Computed values

According to DFT (r2SCAN), Sc₄Ge₂N (#139) has a spectral reflectance R(λ) at 450 nm of 39 %, a spectral reflectance R(λ) at 550 nm of 46 %, a spectral reflectance R(λ) at 633 nm of 47 % and a spectral reflectance R(λ) at 650 nm of 46 %.

At the r2SCAN+U level, Bi₁₂MnO₂₀ (#5) shows a number of 2p electrons per oxygen atom in filled states of 5.0 and a VBM-referenced center of mass of the occupied O 2p partial DOS of -3.34 eV.